Simulation summary

Compound & Symmetry & Case & Theory & Remark & Result \\
\hline
a-InGaZnO$_4$ (cooling rate 3 K/ps) & - & O atom (bonded to 2 In, 1 Ga and 1 Zn; 3.23 Å from the defect) at an O vacancy (charge 0; the missing O was bonded to 1 Ga and 2 Zn; nearest metals Zn at 1.5 Å, Ga at 1.7 Å, Zn at 1.9 Å, Zn at 3.2 Å and Zn at 3.5 Å) & r2SCAN & such values missed their lab check; a learned potential made the glass & quadrupole coupling C_Q of ¹⁷O 2.60 MHz; field-gradient asymmetry η 0.71 \\
alpha-quartz SiO2 & P3221 & N on O's site next to interstitial H, charge -1, spin 1/2, about C1 symmetry, nucleus: Si with 4 O at 1.59 to 1.62 Å, 3.85 Å from the atom with the most spin & PBEsol on HSE06 geometries & this charge is never the stable one & net spin on the atom (in its Voronoi cell) 0.014 electrons \\
silicon (001)-2x1 passivated with hydrogen except at the sites involved & - & reaction GeH3Cl(g) → GeH3* + Cl* (dissociative adsorption) at the two atoms of one dimer (bare Si and bare Si), periodic cell with a 2.36 nm² cross section & HSE06-D3(BJ)//r2SCAN+rVV10 with a ωB97M-V cluster correction & r2SCAN+rVV10 missed its lab check on barriers & activation barrier (from the adsorbed state) 0.21 eV; transition-state energy (relative to the separated reactants) -0.45 eV; reverse barrier 2.48 eV \\